Calculated properties

We ran r2SCAN+rVV10 with HSE06 band edges on SrGa₂Te₄ (010) grown on TiO₂ (110) [P4₂/mnm] and found that its hole barrier from the film into the substrate is 2.82 eV and its electron barrier from the substrate into the film is 0.293 eV.
When GeS₂ (001) with a Nb (100) overlayer is calculated with r2SCAN+rVV10 (remark: this method failed a lab check: work of separation), the work of separation (WoS) is 4.10 J/m^2.